Simulation summary

When trigonal GaLiFr2F6 (space group P-3m1, trigonal) is calculated with DFT-r2SCAN, the closest Ga–F contact distance is 1.90 Å, the closest Li–F contact distance is 2.03 Å and the closest Fr–F contact distance is 3.21 Å.
We ran DFT-r2SCAN on tetragonal Tl2Mg6Ba (space group P4/mmm, tetragonal) and found that its Ba 5d projected DOS at the Fermi level (states/eV per Ba atom) is 0.52, its Tl 6s projected DOS at the Fermi level (states/eV per Tl atom) is 0.052 and its Tl 6p projected DOS at the Fermi level (states/eV per Tl atom) is 0.67.
When trigonal Hf2N2S (space group P-3m1, trigonal) is calculated with DFT-r2SCAN, the compression modulus is 178 GPa.
When Y2PdAuGa4 (space group Amm2) is calculated with DFT-r2SCAN (remark: metallic, and in good metals electrons carry most of the heat), the bulk/shear modulus ratio is 1.73, the longitudinal sound velocity vL is 4.68 km/s, the shear wave velocity is 2.67 km/s, the mean sound velocity vm is 2.97 km/s, the ΘD is 334 K and the κL,min is 0.79 W/m-K.
When monoclinic In2Pd8La (space group C2/m, monoclinic) is calculated with DFT-r2SCAN, the CIE L* is 78, the colour parameter a* is 0.00, the CIE 1976 b* coordinate is 3 and the chroma (C*ab) is 3.
We ran DFT-r2SCAN on Li3AmAs2 (space group P-3m1) and found that its Am 6d projected DOS at the Fermi level (states/eV per Am atom) is 0.20, its Am 5f projected DOS at the Fermi level (states/eV per Am atom) is 1.80, its As 4s projected DOS at the Fermi level (states/eV per As atom) is 0.008 and its As 4p projected DOS at the Fermi level (states/eV per As atom) is 0.49.
We ran DFT-r2SCAN on tetragonal NbScSi (space group I4/mmm, tetragonal) and found that its log-log slope of magnetic moment versus volume is 0.16 and its bulk modulus is 120 GPa.
We ran DFT-r2SCAN on trigonal Pt9Ca3GeB2 (space group P-3m1, trigonal) and found that its volume per atom is 17.1 Å^3/atom.
When orthorhombic GaNaGeTe3 (space group Cmcm, orthorhombic) is calculated with r²SCAN+rVV10, the Ga 4s projected DOS at the Fermi level (states/eV per Ga atom) is 0.022, the Ga 4p projected DOS at the Fermi level (states/eV per Ga atom) is 0.009, the Ge 4s projected DOS at the Fermi level (states/eV per Ge atom) is 0.024, the Ge 4p projected DOS at the Fermi level (states/eV per Ge atom) is 0.033, the Te 5s projected DOS at the Fermi level (states/eV per Te atom) is 0.00 and the Te 5p projected DOS at the Fermi level (states/eV per Te atom) is 0.032.
We ran DFT-r2SCAN on monoclinic Cr2FeBiO8 (space group C2/m, monoclinic) and found that its average on-site plus induced spin moment μs per Fe is 4.78 μB and its average on-site plus induced spin moment μs per Cr is 1.9 μB.
We ran r²SCAN+U on monoclinic CoLiNaO3 (space group C2/c, monoclinic) and found that its formation energy per atom is -1.50 eV atom⁻¹.
We ran r²SCAN shifted to the HSE06 gap on Cs2Ag(CO3)2 (space group C2/m) and found that its static refractive index n(0) is 2.44, its clamped-ion dielectric permittivity ε(∞) is 5.97, its birefringence in the long-wavelength limit is 1.889, its birefringence Δn at 589 nm is 0.657, its direct-transition absorption onset at α = 1 × 10⁴ cm⁻¹ is 1.82 eV and its calculated energy difference ΔE (absorption onset minus band gap) is 0.00 eV.
When triclinic C13H10BrN3O (space group P-1, triclinic) is calculated with r²SCAN+rVV10, the energy separation between the two highest valence bands is 0.00 eV.
When C14H14BrFO (space group P1) is calculated with r²SCAN+rVV10, the closest C–H contact distance is 1.08 Å, the closest C–O contact distance is 1.22 Å, the NN C–C separation is 1.33 Å, the closest C–F contact distance is 1.37 Å and the closest C–Br contact distance is 1.90 Å.
We ran DFT-r2SCAN on Y4NiPt3 (space group Pm) and found that its elastic tensor component C44 is 40.4 GPa, its elastic tensor component C55 is 33.3 GPa, its elastic tensor component C66 is 44.6 GPa, its elastic tensor component C15 is -3.9 GPa, its elastic tensor component C25 is 0.0 GPa and its elastic tensor component C35 is 2.6 GPa.
When orthorhombic calcium pyrotantalate (space group Cmc21, orthorhombic) is calculated with r²SCAN shifted to the HSE06 gap, the refractive index along the a axis at 589 nm is 2.03, the n (E ∥ b, λ = 589 nm) is 2.03 and the n (E ∥ c, λ = 589 nm) is 2.06.